* Ir2ZnAl (P4/mmm): r2SCAN meta-GGA nearest neighbours (Ir–Al) 2.59 Å, nearest neighbours (Ir–Zn) 2.59 Å
* Ge1 Hf4 N2 (Cmcm, #63): r2SCAN meta-GGA shear modulus 99.9 GPa, Young's modulus 256 GPa, Poisson ratio 0.28, density 13 g/cm³, hydrostatic bulk modulus 198 GPa, universal anisotropy index 0.49
* thallium rhenium fluoride Tl2ReF7 (C2/c, #15): r2SCAN shifted to the HSE06 gap onset of direct absorption at 1 per μm 4.13 eV, theoretical onset above band gap 0.75 eV, onset of direct absorption at 10 per μm 5.58 eV, direct absorption at 589 nm 0.00 per μm, efficiency of an ideal solar cell 0.5 μm thick by direct absorption 0.0 %
* Y4SiCSb (Cmcm): r2SCAN meta-GGA wavelength (dip in reflectance) 460 nm, reflectance (dip in reflectance) 37 %
* intermetallic Sc4Co3Au (P4/mmm, #123): r2SCAN meta-GGA volume 16.5 Å³ per atom
* Nb3Mo2 (I4/mmm): r2SCAN meta-GGA reflectance (450 nm) 60 %, reflectance (550 nm) 60 %, reflectance (633 nm) 61 %, reflectance (650 nm) 61 %
* strontium actinium protactinium arsenide Sr2AcPaAs4 (P2/m, #10): r2SCAN+rVV10 shifted to the HSE06 gap theoretical onset above band gap 0.27 eV, onset of direct absorption at 10 per μm 1.42 eV, direct absorption at 589 nm 37 per μm, efficiency of an ideal solar cell 0.5 μm thick by direct absorption 18.1 %
* terbium copper tin sulfide TbCuSnS3 (P2_1/m, #11): r2SCAN meta-GGA electron mass (at 7° from a) 0.39 m_e, electron mass (at 7° from the normal to the ab plane) 1.2 m_e, electron mass (along b) 2.0 m_e